Computed values

C14H8N2O2 (P21/c) / r2SCAN+rVV10 shifted to the HSE06 gap / refractive index at 589 nm at 15° to the c axis: 1.87 / refractive index along the b axis at 589 nm: 2.04 / 589 nm refractive index along an indicatrix axis inclined at 45° to a: 2.34
GaSiAsSe (P3m1) / r2SCAN+rVV10 shifted to the HSE06 gap / n_o(589 nm): 3.27 / n (E ∥ c, λ = 589 nm): 3.13
Sr2NiMoO6 (I4/m) / r2SCAN+U shifted to the HSE06 gap / n_o(589 nm): 2.37 / n (E ∥ c, λ = 589 nm): 2.36
Al3Pu(BO3)4 (C2) / r2SCAN shifted to the HSE06 gap / 589 nm refractive index along an indicatrix axis inclined at 44° to a: 1.69 / refractive index at 589 nm at 21° to the c axis: 1.75 / refractive index along the b axis at 589 nm: 1.75
K4Ru2OF10 (I4/mmm) / r2SCAN shifted to the HSE06 gap / n_o(589 nm): 1.56 / n (E ∥ c, λ = 589 nm): 4.30
LaMnTeO6 (C2/c) / r2SCAN+U shifted to the HSE06 gap / refractive index at 589 nm at 32° to the c axis: 1.90 / 589 nm refractive index along an indicatrix axis inclined at 34° to a: 1.99 / refractive index along the b axis at 589 nm: 2.05
bismuth(III) oxide (P-3m1) / r2SCAN shifted to the HSE06 gap / n_o(589 nm): 2.94 / n (E ∥ c, λ = 589 nm): 2.90; vs measured: Bi2O3 (monoclinic, P21/c): refractive index = 2.45 (at 589 nm, only one index listed)
C8H7CuF3N4O4S (Cc) / r2SCAN+rVV10 shifted to the HSE06 gap / refractive index at 589 nm at 45° to the c axis: 1.63 / 589 nm refractive index along an indicatrix axis inclined at 26° to a: 1.65 / refractive index along the b axis at 589 nm: 1.71
InCl4 (C2/m) / r2SCAN+rVV10 shifted to the HSE06 gap / refractive index at 589 nm for light polarized nearly perpendicular to the ab plane: 1.67 / refractive index along the b axis at 589 nm: 1.68 / 589 nm refractive index along an indicatrix axis inclined at 8° to a: 1.77
BaV10O17 (C2/c) / r2SCAN+U shifted to the HSE06 gap / 589 nm refractive index along an indicatrix axis inclined at 11° to a: 2.79 / refractive index along the b axis at 589 nm: 3.09 / refractive index at 589 nm at 51° to the c axis: 4.22
RbHg3F7 (C2/m) / r2SCAN shifted to the HSE06 gap / 589 nm refractive index along an indicatrix axis inclined at 38° to a: 1.71 / refractive index at 589 nm at 15° to the c axis: 1.71 / refractive index along the b axis at 589 nm: 1.76
Li4Sm3YSe8 (R-3m) / r2SCAN shifted to the HSE06 gap / n_o(589 nm): 2.73 / n (E ∥ c, λ = 589 nm): 2.58
orthorhombic perovskite lanthanum chromium oxide / r2SCAN+U shifted to the HSE06 gap / index of refraction along a at a wavelength of 589 nm: 2.21 / refractive index along the b axis at 589 nm: 2.21 / n (E ∥ c, λ = 589 nm): 2.23
La2ZnVO6 (P21/c) / r2SCAN+U shifted to the HSE06 gap / refractive index for 589 nm light polarised at an angle of 7° to the b-axis: 2.19 / 589 nm refractive index along an indicatrix axis inclined at 13° to a: 2.20 / refractive index at 589 nm at 24° to the c axis: 2.30
Na4Rh3IrS8 (R-3m) / r2SCAN shifted to the HSE06 gap / n_o(589 nm): 3.80 / n (E ∥ c, λ = 589 nm): 3.05
magnesium pyroborate (P21/c) / r2SCAN shifted to the HSE06 gap / refractive index along the b axis at 589 nm: 1.59 / 589 nm refractive index along an indicatrix axis inclined at 30° to a: 1.63 / refractive index at 589 nm at 45° to the c axis: 1.66; vs measured: refractive index = 1.639 (suanite, at 589 nm, biaxial crystal)
HfGeVO6 (P42nm) / r2SCAN+U shifted to the HSE06 gap / n_o(589 nm): 2.24 / n (E ∥ c, λ = 589 nm): 2.30
C8H20N10Ni (P21/c) / r2SCAN+rVV10 shifted to the HSE06 gap / refractive index (589 nm, nearly ⊥ bc plane): 1.68 / refractive index along the b axis at 589 nm: 1.71 / refractive index at 589 nm at 7° to the c axis: 1.81
C4H6N8O8 (P21) / r2SCAN+rVV10 shifted to the HSE06 gap / refractive index at 589 nm for light polarized nearly perpendicular to the ab plane: 1.69 / refractive index along the b axis at 589 nm: 1.74 / 589 nm refractive index along an indicatrix axis inclined at 6° to a: 1.83
Bi2GaSe4Cl (C2/m) / r2SCAN+rVV10 shifted to the HSE06 gap / refractive index at 589 nm for light polarized nearly perpendicular to the ab plane: 3.73 / 589 nm refractive index along an indicatrix axis inclined at 4° to a: 4.25 / refractive index along the b axis at 589 nm: 4.27
C8H17NO8 (P-1) / r2SCAN+rVV10 shifted to the HSE06 gap / n(589 nm, E nearly ⊥ ac): 1.55 / 589 nm refractive index along an indicatrix axis inclined at 28° to a: 1.58 / refractive index at 589 nm at 45° to the c axis: 1.59
AgScSnS3 (Pnma) / r2SCAN shifted to the HSE06 gap / index of refraction along a at a wavelength of 589 nm: 3.47 / refractive index along the b axis at 589 nm: 3.27 / n (E ∥ c, λ = 589 nm): 3.30
C6H14O2S2 (P-1) / r2SCAN+rVV10 shifted to the HSE06 gap / refractive index at 589 nm at 41° to the c axis: 1.61 / 589 nm refractive index along an indicatrix axis inclined at 35° to a: 1.71 / refractive index for 589 nm light polarised at an angle of 38° to the b-axis: 1.73
Fr3PdF5 (P4/mbm) / r2SCAN shifted to the HSE06 gap / n_o(589 nm): 1.61 / n (E ∥ c, λ = 589 nm): 1.63